Computed values

Sr6SeTe5 in C2/m, I at the Te position (ITe) (site 1 of 3), substituted fraction x = 1/15
functional: r2SCAN meta-GGA
remark: doubtful
energy of substitution: 0.8 eV